{"compound": "ordered Hf0.25Zr0.75O2", "space_group": "Amm2, #38", "system": "-2% biaxial strain in the (001) plane", "method": "r2SCAN", "cell length a [Å]": 3.521, "cell length b [Å]": 7.040, "c-axis lattice parameter [Å]": 10.53, "ρ_calc [g/cm^3]": 7.384, "average nearest-neighbor distance ⟨dNN⟩ [Å]": 2.048, "smallest first-neighbour distance of zirconium [Å]": 2.052}